crystal; symmetry; system; functional; remark; semilocal electron affinity [eV]; semilocal ionisation energy [eV]
Ba3RuO6 (barium ruthenium oxide); P2_1/c; (11-1) face; r2SCAN+rVV10; "from the mean of two faces 0.6 eV apart; about 0.7 eV more on a face of like energy"; 3.73; 3.84